| compound | space group | case | functional | remark | specific surface energy [J m-2] |
|---|---|---|---|---|---|
| BaSr3Pd | I4mm | (100) surface, 9.1 Å film | r²SCAN+SOC | doubtful: it includes the strain energy of another functional's geometry | 0.39 |
| tetragonal Ta5Mo4 | I4/mmm | (100) surface, 9.6 Å film | r²SCAN | - | 3.62 |
| orthorhombic Pb3O4 | Pbam | (100) surface, 10.2 Å film | r²SCAN | - | 0.32 |
| hexagonal CaPtGa | P-6m2 | (11-20) surface, 8.6 Å film | PET-MAD-S 1.6 (machine-learned potential) | - | 1.07 |
| hexagonal Y3PtAu2In3 | P-62m | (10-10) surface, 13.3 Å film | HSE | doubtful: it includes the strain energy of another functional's geometry | 1.41 |
| trigonal Cd6S2Se3Te | P31m | (10-10) surface, 19.3 Å film | r²SCAN | - | 0.36 |
| tetragonal RhNiCu4 | P4/mmm | (110) surface, 3.6 Å film | mBEEF | doubtful: it includes the strain energy of another functional's geometry | 1.66 |
| Ni2AuSn | I4/mmm | (101) surface, 13.2 Å film | PET-OMat-S (machine-learned potential) | - | 0.94 |
| tetragonal In8Al | I4/mmm | (100) surface, 15.2 Å film | HSE | doubtful: it includes the strain energy of another functional's geometry | 0.42 |
| tetragonal YSc4N5 | I4/m | (100) surface, 14.4 Å film | GGA-PBEsol | - | 1.70 |
| YInO3 | Pnma | (001) surface, 10.9 Å film | HISS | doubtful: it includes the strain energy of another functional's geometry | 1.52 |
| tetragonal PtNi8 | I4/mmm | (100) surface, 7.5 Å film | GGA-PBEsol | - | 2.55 |
| Sr2Cu | I4/mcm | (100) surface, 11.4 Å film | r²SCAN+D4+SOC | doubtful: it includes the strain energy of another functional's geometry | 0.37 |
| monoclinic Ru4Ni3 | C2/m | (001) surface, 22.8 Å film | r²SCAN | - | 2.76 |
| hexagonal KAuCl2 | P63/mmc | (11-20) surface, 9.9 Å film | WC | doubtful: it includes the strain energy of another functional's geometry | 0.13 |
| double perovskite Ba2YNbO6 | - | (110) surface, 11.9 Å film | GGA-PBEsol | - | 1.29 |